First-principles data

Sc2InN3 (#164), +2% uniaxial deformation along [0001]
functional: DFT-LDA
electron band mass: 0.50 mₑ

SnGeSSe, two-dimensional (2D) nanosheet, uniaxial strain of -1% parallel to the shortest primitive vector
functional: GGA-PBEsol
electron band mass: 0.17 mₑ